PdPtGeSi [Pm] (1 + 1 superlattice) was studied in PW91, where its formation energy per atom equals -0.49 eV per atom. Within HSE03, a 2D form of Ge₂SbScSe₅ (remark: doubtful) is found to have an IP of 5.03 eV. Within r²SCAN, a 2D form of ZrSeTe (remark: doubtful) is found to have an E_vac − EF of 4.91 eV. Within HSE06, NaBiTeSe [P3m1, trigonal] (superlattice with 4/4 periodicity) is found to have a theoretical energy band gap of 1.15 eV. Within LDA, CuZnO2 [P3m1] (remark: doubtful) is found to have a density of states within about 0.4 eV of the Fermi energy of 0.626 states/eV per atom. Within PET-OMat-S+D3(BJ) (machine-learned potential), WSeS [P-6m2] (2 + 2 superlattice) is found to have a bulk modulus K of 58 GPa. Sn₂Ge₂SeSTe₂ [Pm, monoclinic] (superlattice with 1/1 periodicity) was studied in HSE06@PBE, where its theoretical energy band gap equals 0.81 eV. BaSrCa₂N₂Cl₂ [R3m, rhombohedral] (superlattice with 1/1 periodicity) was studied in PET-MAD-S 1.6+D3(BJ) (machine-learned potential), where its elastic stiffness c44 equals 36.75 GPa, its polycrystalline Poisson's ratio ν (Hill average) equals 0.228, its isotropic aggregate VP equals 5.162 km/s, its transverse acoustic velocity vT in polycrystalline form equals 3.063 km/s and its ΘD (elastic) equals 362.6 K.